Computed values

Q: What does PBE0-D3(BJ)/SMD//B3LYP-D4 give for the Si–N bond-breaking reaction between H2PO4⁻ and a cluster mimicking silicon nitride (Si(NH2)(OH)2-NHSiH3) under aqueous conditions (3 further explicit waters, etchant at 1 mol/L, associative path) (remark: this method missed its lab check)?
A: The G(product complex) − G(separated reactants) at 25 °C is -30.6 kJ/mol.